{"compound": "V_O–H complex near the a-SiO2/a-InGaZnO4 interface", "system": "3.3 Å into the amorphous InGaZnO4 from interface 1", "method": "DFT-HSE06", "remark": "one site in one model; one charge is only metastable; the glass itself may hold the carrier; the passivant doesn't stay bonded at the defect; includes a wider rearrangement of the stack; its depth differs with its charge; this method missed its lab check", "(+3/+1) charge transition level above the VBM of amorphous InGaZnO4 [eV]": 2.74}